## amorphous indium gallium oxide with an atomic In:Ga ratio of 1:2, O atom (neighbours Ga at 1.96 Å (which has 4 O), Ga at 2.01 Å (5 O), In at 2.14 Å (6 O), In at 2.48 Å (6 O); 2.43 Å from the defect) at an O vacancy (charge +1; the missing O was bonded to 3 Ga; nearest metals Ga at 1.6 Å, Ga at 1.9 Å, Ga at 2.2 Å, In at 3.2 Å and Ga at 3.7 Å)
r²SCAN results
remark: a learned potential made the glass; this form is never the stable one in HSE06
net s spin on the atom (in its PAW sphere): 0.006 electrons
net p spin on the atom (in its PAW sphere): 0.038 electrons

## a-In–Ga–Zn–O with cation ratio In:Ga:Zn = 1:1:2, In atom (neighbours O at 2.09, 2.14, 2.15, 2.24 and 2.27 Å; nearest metal Zn at 2.83 Å; 2.19 Å from the defect) at an O vacancy (charge +1; the missing O was bonded to 1 In, 1 Ga and 2 Zn; nearest metals Zn at 1.8 Å, Ga at 1.9 Å, In at 2.2 Å, Zn at 2.4 Å and In at 3.4 Å)
LAK on r²SCAN geometries results
remark: a learned potential made the glass; it may ionize in a larger cell; this form is never the stable one in HSE06
net s spin on the atom (in its PAW sphere): 0.005 electrons
net p spin on the atom (in its PAW sphere): 0.010 electrons
net d spin on the atom (in its PAW sphere): 0.007 electrons

## a-In–Ga–Zn–O with cation ratio In:Ga:Zn = 3:1:2, Zn atom (neighbours O at 1.94, 2.10, 2.10, 2.11 and 2.19 Å; H at 1.89 Å; nearest metal Zn at 2.84 Å; 1.89 Å from the defect) at interstitial H (charge 0; as H on metal; nearest metals Zn at 1.7 Å, Zn at 1.9 Å, Zn at 2.7 Å, In at 3.0 Å and Zn at 3.1 Å)
LAK on r²SCAN geometries results
remark: a learned potential made the glass; the structure isn't a minimum in HSE06; this form is never the stable one in HSE06
net s spin on the atom (in its PAW sphere): -0.004 electrons
net p spin on the atom (in its PAW sphere): 0.001 electrons
net d spin on the atom (in its PAW sphere): 0.034 electrons

## a-In–Ga–Zn–O with cation ratio In:Ga:Zn = 4:2:3, O atom (neighbours In at 2.12 Å (which has 6 O), In at 2.15 Å (4 O), In at 2.16 Å (5 O), In at 2.27 Å (6 O); 2.86 Å from the defect) at an O vacancy (charge +1; the missing O was bonded to 2 In and 1 Zn; nearest metals In at 2.0 Å, Zn at 2.1 Å, In at 2.2 Å, Ga at 3.5 Å and In at 3.5 Å)
HSE06 on r²SCAN geometries results
remark: a learned potential made the glass; it may ionize in a larger cell; this form is never the stable one in HSE06
net s spin on the atom (in its PAW sphere): 0.007 electrons
net p spin on the atom (in its PAW sphere): 0.033 electrons